DFT results

At the PBEsol+DMFT level, Cr₂TiTa₂C₅ in No. 160 (remark: not the ground state) shows a largest lasting moment of a d shell in the paramagnet of 1.478 μB and a largest instantaneous moment of a d shell of 2.324 μB. At the r2SCAN+SOC level, Hf(Ti) (site 1 of 5) in TiAl in No. 156 (1 in 20) (remark: doubtful: it includes the strain energy of another functional's geometry) shows a substitution energy of 0.22 eV. According to GAM, UFe2CSi in Cmcm (remark: doubtful) has a density of states within about 0.4 eV of the Fermi level of 1.349 states/eV per atom, a spin polarisation near the Fermi level of 50.10 % and a largest spin moment on one atom of 1.905 μB. According to DFT (r2SCAN), the (110) surface of CoNiCu3 in I4mm (5.3 Å film) has a density of states within about 0.2 eV of the Fermi level of 0.728 states/eV per atom, a spin polarisation near the Fermi level of -57.08 % and a largest spin moment on one atom of 2.070 μB. According to DFT (r2SCAN), Ti₃PtO in No. 140 has a density of states within about 0.4 eV of the Fermi level of 0.897 states/eV per atom. According to DFT (r2SCAN), a CdTe(001) slab in No. 61 (8.0 Å film) has a calculated band gap of 2.05 eV. As measured, bulk CdTe (cubic, F-43m) has a band gap of 1.45 eV. According to hybrid DFT (HSE06), In2Si2O7 in Fd-3m has a calculated widest gap near the Fermi level of 3.709 eV and a calculated gap between filled and empty levels of 3.709 eV. According to BEEF-vdW, the (001) surface of Mo2BC in Cmcm (9.1 Å film) (remark: doubtful: it includes the strain energy of another functional's geometry) has a surface energy of 3.03 J/m². At the MACE-MPA-0 (machine-learned potential) level, neutral Vac(Mo) in VMoMn₄ in No. 216 (24-atom cell, from the pure elements) shows a formation energy of 3.36 eV. According to HISS, a Nb₃IrPt₂(110) slab in No. 123 (6.0 Å film) has a calculated band gap of 0.00 eV. At the r2SCAN+rVV10 level, a Ni₂Zn₂Ge(101̄0) slab in No. 164 (6.8 Å film) shows a density of states within about 0.2 eV of the Fermi level of 0.520 states/eV per atom. According to DFT (r2SCAN), a MgCu₃Zn₂(101̄0) slab in No. 194 (3.6 Å film) (remark: doubtful) has a work function of 4.15 eV. According to PET-OMat-S (machine-learned potential), an Y₃RhPd₂In₂Sn(010) slab in No. 38 (13.2 Å film) has a surface energy of 1.20 J/m². According to DFT (LDA), neutral V(Si) (site 4 of 6) in Sn₃GeSi₆ in No. 8 (30-atom cell, from the pure elements) (remark: doubtful: it includes the strain energy of another functional's geometry) has a formation energy of 2.00 eV. According to DFT (r2SCAN), a FeN₂(010) slab in No. 58 (11.4 Å film) has a surface energy of 1.39 J/m². According to DFT (PBEsol), P(Se) (4-fold site) in Chevrel-phase LaMo₆Se₈ (1 in 16) has a substitution energy of 0.80 eV.